Simulation summary

| formula | method | remark | result |
|---|---|---|---|
| TiSi/Si(111) stack, with interfacial C | DFT (r2SCAN) | - | interface energy 1.46 J/m2 |
| junction between β-Al0.25In0.25Ga1.5O3 and β-Al1.5In0.25Ga0.25O3 on a (010) β-Ga2O3 substrate | a dielectric-dependent hybrid + spin-orbit coupling | - | CBM of β-Al1.5In0.25Ga0.25O3 relative to β-Al0.25In0.25Ga1.5O3 0.958 eV; theoretical band gap of β-Al0.25In0.25Ga1.5O3 5.016 eV; theoretical band gap of β-Al1.5In0.25Ga0.25O3 6.176 eV |
| rhombohedral Sr3P2O8(0001)/hexagonal GaN(10-10) junction | r2SCAN+rVV10 with HSE06 band edges | - | VBM of Sr3P2O8 relative to GaN -1.67 eV; CBM of Sr3P2O8 relative to GaN 2.66 eV |
| I41md TaAs(103) on I-42d ZnCN2(110) | r2SCAN+rVV10 | this method failed a lab check: work of separation | work of separation 0.49 J/m2 |
| NiW/ZrO2 gate stack | DFT (r2SCAN) | a learned potential made the glass | work function Φ of the detached electrode 4.401 eV; unrelaxed interfacial separation energy per unit area 2.706 J/m2 |
| F-43m InAs(111)A on P63/mmc MoS2(0001) | r2SCAN+rVV10 with HSE06 band edges | - | VBM of InAs relative to MoS2 1.02 eV; CBM of InAs relative to MoS2 -0.14 eV |
| ZrSiSe/single-layer SnO junction | r2SCAN+rVV10 | - | unrelaxed separation energy per unit area 0.420 J/m2; height of the monolayer above the substrate surface 3.102 angstrom; work function Φ of the contact 4.906 eV; E_vac(with sheet) − E_vac(without sheet) -0.464 eV |
| cubic Cs2PtCl6(110)/trigonal SrMg2As2(10-11) junction | r2SCAN+rVV10 with HSE06 band edges | - | VBM of Cs2PtCl6 relative to SrMg2As2 -2.68 eV; CBM of Cs2PtCl6 relative to SrMg2As2 -1.38 eV |
| largely disordered LaPd/HfSiO4 gate stack, interfacial oxygen 2 nm⁻² | DFT (r2SCAN) | a learned potential made the glass; this method failed its lab check | effective work function (EWF) 3.655 eV |
| PdSi/Al2O3 gate stack | r2SCAN with HSE06 band edges | a learned potential made the glass; doubtful | hole barrier height 4.115 eV |
| monoclinic Ta2O5(110)/cubic LiBr(100) junction | r2SCAN+rVV10 with HSE06 band edges | - | VBM of Ta2O5 relative to LiBr -0.92 eV; CBM of Ta2O5 relative to LiBr -2.37 eV |
| 4H-CdBr2(0001) [4H polytype]/trigonal HfS2(0001) junction | r2SCAN+rVV10 with HSE06 band edges | - | VBM of CdBr2 relative to HfS2 -1.08 eV; CBM of CdBr2 relative to HfS2 0.96 eV |
| Au(111) on LaAlO3(10−10) (rhombohedral perovskite structure) | r2SCAN+rVV10 | this method failed a lab check: a work of adhesion's change between two substrates | work of separation 0.79 J/m2; work of adhesion (capped at twice the metal surface energy) 0.79 J/m2; Young's contact angle 111 deg |
| Fm-3m Pd(100) on P-3m1 Ba3MgNb2O9(01-11) | r2SCAN+rVV10 with HSE06 band edges | this method failed a lab check: a barrier's change between two metals on one substrate | electron barrier height 1.37 eV; hole barrier height 2.89 eV |
| Fe(110) deposited on PbO(001) | r2SCAN+rVV10 | - | interfacial spacing d 2.52 angstrom |
| orthorhombic Zr3AlN(001) on top of tetragonal ScPO4(100) | r2SCAN+rVV10 | this method failed a lab check: work of separation | work of separation 1.57 J/m2 |